Computed values

| Crystal | System | Theory | Remark | Quadrupole coupling C_Q of ¹⁷O [MHz] | Field-gradient asymmetry η |
|---|---|---|---|---|---|
| low-density amorphous InGaZnO4 (5.53 g/cm³) | O atom (bonded to 1 In, 1 Ga and 2 Zn; to 1 In, 1 Ga and 1 Zn without the defect; 2.52 Å from the defect) at an O vacancy holding two H (charge +2; as one H on metal and a hydroxyl; the missing O was bonded to 1 Ga and 2 Zn; nearest metals Ga at 2.1 Å, Zn at 2.2 Å, Zn at 2.5 Å, Zn at 3.3 Å and Ga at 3.9 Å) | r2SCAN | such values missed their lab check; a learned potential made the glass; the sign means little, as η is near 1 | 2.63 | 0.96 |